Simulation summary

Q: What does PBE0-D3(BJ) give for gaseous InMe2(OSiMe3)?
A: The coordination bond length In-C, central atom to ligand is 2.142 Å, the coordination bond length In-O, central atom to ligand is 2.006 Å, the IAO atomic charge at the In centre is 1.12 e and the q_Bader(In), central atom is 1.41 e.

Q: What does HSE06 (relaxed in HSE06) give for F_O in amorphous In-Ga oxide (In:Ga = 1:2) (O site, d(O–Ga) = 1.93, 1.95, 1.97 Å and d(O–In) = 2.15 Å in the defect-free cell) (remark: a learned potential made the glass; not checked against measurements; one site in one model; may include the glass's own relaxation; the ion has left its site, so it's more like an interstitial near a neutral vacancy)?
A: The (+/−) transition level below the conduction band is -0.54 eV.

Task: estimate the r2SCAN on r2SCAN+rVV10 geometries result for a surface Al atom (bonded to 5 O; 1.4 Å below the adsorbate-free surface's top heavy atom) beside the adsorbed product of the step O-H* + MoF6 → O-MoF5* + HF on hydroxylated α-Al₂O₃(0001) surface with 15.3 bridging OH groups per nm² (surface concentration Γ = 0.73 nm⁻²) (remark: the product may have lower forms).
Answer: Bader charge on Al in the ground state 2.50 e and Bader charge of Al with the core hole (hole charge included) 2.97 e

Task: estimate the r2SCAN+rVV10 on rev-vdW-DF2 geometries result for an ordered monolayer of the thiol C6H5F9S (R-SH → RS* + ½ H2, R = 1H,1H,2H,2H-perfluorohexyl) on bare Cu(111) (remark: not checked against measurements; without the metal adatoms that real thiolates bind; a small difference, which magnifies errors).
Answer: grafting energy per additional molecule between grafting densities of 2.60 and 3.04 nm⁻² (negative = favourable) -3.0 eV and grafting energy per additional molecule between grafting densities of 3.04 and 3.64 nm⁻² (negative = favourable) -1.6 eV

Task: estimate the r2SCAN ΔSCF on r2SCAN+rVV10 geometries result for a Cl atom (in Cl3Ti; bonded to Ti, and to Ga of the surface) of the adsorbed product of the step O-H* + TiCl4 → O-TiCl3* + HCl on amorphous InGaZnO4 with 6.9 OH per nm² (coverage 0.86 per nm²) (remark: not checked against measurements; one small patch, and a learned potential made the glass; the surface is metastable, as it has a lower form; the product may have lower forms).
Answer: ΔBE(Cl 2p3/2) vs. Cl bonded to Ti in TiCl₄(g) -1.89 eV, Cl 2p3/2 XPS shift due to initial-state effects, relative to Ti-bound Cl in TiCl₄ vapor -0.95 eV and electronic relaxation part of the chlorine 2p3/2 XPS shift, referenced to Cl attached to Ti in TiCl₄ vapour -0.94 eV

Task: estimate the r2SCAN with HSE06 band edges result for an interstitial Au atom (Auᵢ) in disilicon dinitride oxide (Cmc2₁) (dopant-favourable growth limit, μ_Au − μ_Au(elemental) = 0 eV) (remark: a lower state may be missing; an unsure finite-size correction; not checked against measurements).
Answer: formation energy in the +2 charge state with the Fermi level at the valence band maximum 0.72 eV

Task: estimate the r²SCAN result for interstitial Au in amorphous TaC (largest-void insertion with ionic relaxation, mean of the per-site values) (remark: a learned potential made the glass).
Answer: atoms-in-molecules (AIM) charge on Au in its relaxed site -0.65 e, Bader volume of Au at rest 20.1 Å3, atomic magnetic moment of Au at a local energy minimum 0.0 Bohr magnetons and minimum interatomic distance to Au at its resting site 2.32 Å

Task: estimate the PBEsol (partly with r2SCAN force constants) + T-matrix and Boltzmann transport result for B-site Zn in cubic boron arsenide (defect charge -1, carrier-phonon scattering not included) (remark: the same calculation in r2SCAN missed its lab check on dopants that give free carriers).
Answer: κ_lat(300 K) at a defect concentration of 1×10¹⁷ cm⁻³ 1230 W m-1 K-1, phonon thermal conductivity at room temperature and a defect density of 1 × 10¹⁸ cm⁻³ 1070 W m-1 K-1, κ_lat(300 K) at a defect concentration of 1×10¹⁹ cm⁻³ 532 W m-1 K-1, κ_L at room temperature with 1 × 10²⁰ defects/cm³ 158 W m-1 K-1 and κ_ph (T = 300 K, n_def = 1 × 10²¹ cm⁻³) 55.4 W m-1 K-1

Task: estimate the r2SCAN-D4//PBE0-D3(BJ) result for the gas-phase reaction Pb(OEt)4 → PbH(OEt)3 + MeCHO (remark: not checked against measurements).
Answer: heat of reaction at 298 K (ΔH, negative if exothermic) 60.2 kJ mol⁻¹

Q: What does ωB97M(2)//PBE0-D3(BJ) give for the gas-phase reaction cyclo[C(CH2CH3)(SiI3)CHCHCHCH] → cyclo[CHCHCHCHCI(CH2CH3)] + SiI2 (remark: not checked against measurements)?
A: The ΔH_rxn at 298 K is 277.6 kJ mol⁻¹.

Q: What does HSE06 on r2SCAN+rVV10 geometries give for vacancy-compensated Ba-doped Pca2₁ Hf₀.₅Zr₀.₅O₂, Ba on 3.12% of cation sites and vacancies on 1.56% of O sites (fully relaxed, one Zr₁₆Hf₁₅BaO₆₃ SQS, lowest unconstrained polarization switching pathway found for 32 f.u.) (remark: not checked against measurements)?
A: The ferroelectric switching energy barrier is 62.1 meV per formula unit.

Task: estimate the RPBE result for MeSH adsorbed on bare NiSi(010), in the setting Pnma, whose b is the shortest axis (coverage 0.89 per nm², reacted: split into CH3S (on Si) and H (on Si), 1 S-H bond opened) (remark: not checked against measurements; the thin slab distorts; the surface is metastable, as it has a lower form; other products may be lower).
Answer: energy change on reactive adsorption of the gas-phase molecule (negative if exothermic) -1.28 eV

Task: estimate the B3LYP-D4/C-PCM with 12 explicit outer waters result for aqueous [HfCl3(H2O)5]⁺ (dodecahedral, singlet).
Answer: mean distance from hafnium to the coordinated chlorine atoms 2.586 Å, average Hf–OH₂ bond length 2.262 Å, number of hydrogen bonds donated to outer-sphere water molecules 8 and no. of H-bonds accepted from outer H₂O 2

Q: What does RPBE//rev-vdW-DF2 give for the reaction Ni(Me-amd)2* + H* → Ni(Me-amd)* + HMe-amd* on Si-terminated NiSi2(111) (HMe-amd: N,N'-dimethylacetamidine, Me-amd: N,N'-dimethylacetamidinate) (remark: the saddle is only one stage's, and another may be higher; DFT didn't follow the whole path)?
A: The transition-state energy relative to the separately adsorbed reactants is 1.42 eV.

Q: What does r2SCAN-D4/SMD//B3LYP-D4 with 12 explicit outer waters give for the reaction [TeOF₃(OH)₂]⁻ + HF ⇌ [TeOF₄(OH)]⁻ + H₂O in aqueous solution (remark: not checked against measurements, and ωB97M-V/SMD's mean absolute error on binding constants is 1.8 log units)?
A: The log_10 K (25 °C) is -2.6.

Q: What does r2SCAN+rVV10 give for N2O adsorbed on α-cristobalite SiO2(101) with 2.4 OSiMe3 and 2.4 OH per nm² (coverage 0.61 per nm², intact) (remark: one of several forms of this termination; at best metastable, as a reacted form is lower in r2SCAN+rVV10)?
A: The E_def(surface) is 0.04 eV, the adsorbate distortion energy is 0.00 eV, the interaction energy between the distorted adsorbate and distorted surface is -0.41 eV, the non-local dispersion part of the adsorption energy is -0.20 eV, the adsorption ΔZPE is 0.03 eV and the highest normal-mode wavenumber of the adsorbate in the harmonic approximation is 2368 1/cm.

Task: estimate the LAK on r2SCAN geometries result for an O atom (bonded to 2 In and 1 Ga; 2.79 Å from the defect) at an O vacancy holding one H (charge +1; as H on metal; the missing O was bonded to 3 In; nearest metals In at 2.0 Å, In at 2.1 Å, In at 2.2 Å, In at 3.2 Å and Ga at 3.6 Å) in amorphous indium gallium zinc oxide with an atomic ratio of In:Ga:Zn = 3:1:1 (remark: such values missed their lab check; a learned potential made the glass).
Answer: C_Q (e²qQ/h) of ¹⁷O 3.47 MHz

Task: estimate the r2SCAN+rVV10 result for a free-standing (101) slab of polar orthorhombic (Pca21) ZrO₂ with 8 cation layers (polar c axis, F⁻ adsorption on the positive face and F-for-O substitution on the negative face, 2 of each per 37 Å² surface cell) (remark: not checked against measurements; includes the effect of the field from its faces' net charge).
Answer: excess stress per surface in the direction of the 5.06 Å cell edge (positive values tensile) 1.36 N/m, half the slab's total excess 2D stress perpendicular to the 5.06 Å lattice vector (tensile positive) 3.52 N/m and absolute off-diagonal in-plane component of the excess stress tensor per face, with one axis along the 5.06 Å cell edge 1.53 N/m

Task: estimate the ωB97M-V//ωB97X-D3(BJ) result for a ligand-exchange intermediate for NiCl₂(g) + AlH₃(g) → NiHCl(g) + AlH₂Cl(g) (spin triplet, original bonds retained alongside the new ones) (remark: not checked against measurements).
Answer: enthalpy relative to the separated reactants at 298 K -174.3 kJ mol⁻¹

Task: estimate the CCSD(T)//PBE0-D3(BJ) result for the gas-phase reaction B(NEt2)3 → B(NHEt)(NEt2)2 + C2H4 (remark: not checked against measurements).
Answer: heat of reaction at 298 K (ΔH, negative if exothermic) 70.3 kJ mol⁻¹

Task: estimate the G0W0@r2SCAN + r2SCAN relaxation energies result for a Pd-for-Hf substitution (Pd_Hf) in hafnium oxide (Pca2₁) (remark: less sure for a partly filled d or f shell; a charge may not be stable; the carriers may be the host's own; the host's gap may be too narrow; not converged with the cell's size; not checked against measurements).
Answer: (2+/+) double donor level above the valence band 0.14 eV

Q: What does LAK on r2SCAN geometries give for the 36 In atoms in amorphous indium gallium zinc oxide with an atomic ratio of In:Ga:Zn = 2:1:1 (defect-free quenched configuration #5) (remark: such values missed their lab check, which had only other elements; a learned potential made the glass)?
A: The ¹¹⁵In C_Q magnitude averaged over all sites is 197 MHz, the mean absolute ¹¹⁵In quadrupolar coupling constant C_Q over the 4 sites coordinated by 4 O atoms is 289 MHz, the mean absolute ¹¹⁵In quadrupolar coupling constant C_Q over the 17 sites coordinated by 5 O atoms is 199 MHz and the mean absolute ¹¹⁵In quadrupolar coupling constant C_Q over the 15 sites coordinated by 6 O atoms is 171 MHz.

Task: estimate the ωB97M-V/C-PCM//B3LYP-D4 result for the cleavage of the Ti–O bond by HCl in water for the Ti(OH)₂F-OTi(OH)₃ cluster model of TiO₂ (microsolvated by 3 additional H2O, c(preassociated etchant) = 1 mol/L, entering ligand first adds to the metal center) (remark: this method missed its lab check; includes the metal's uptake of water; the metal may hold too few waters; forms with a further bridge, which can be much lower, were left out).
Answer: free energy of the product complex with respect to the isolated reactants at 25 °C 15.6 kJ mol⁻¹

Q: What does r2SCAN with half a core hole give for an O atom (neighbours Ga at 1.86 Å (which has 4 O), Zn at 1.96 Å (4 O), In at 2.15 Å (6 O); 2.49 Å from the defect) at an O vacancy (charge +2; the missing O was bonded to 1 Ga and 3 Zn; nearest metals Zn at 2.1 Å, Ga at 2.3 Å, Zn at 2.5 Å, Zn at 2.6 Å and Zn at 3.1 Å) in amorphous In-Ga-Zn oxide (In:Ga:Zn = 1:3:6) (1 eV broadening, energy scale calibrated to ZnO's measured peak) (remark: not checked against measurements; a learned potential made the glass; includes a lasting rearrangement of the glass)?
A: The O K-edge absorption cross section at the 1st of 2 peaks is 1.09 Mb and the absolute height of the 2nd of 2 peaks in the oxygen K-edge absorption spectrum is 0.50 Mb.